Computed values

## α-cristobalite SiO2(101) with 4.9 single silanols per nm², loss peak (mostly the O-H stretch of weakly hydrogen-bonded OH bonded to Si; the lower in wavenumber of 2 such) in the infrared difference spectrum (after less before, reacting groups only, field normal to the surface, 20 cm-1 line width) of the step O-HfBr3* + NH3 → O-HfBr2(NH2)* + HBr (earlier: HfBr4 binds at O-H and loses Br as HBr), 1.6 nm² cell
r²SCAN+rVV10 results
remark: such values missed their lab check in r2SCAN+rVV10; the product may have lower forms
harmonic vibrational wavenumber ν̃: 3627 1/cm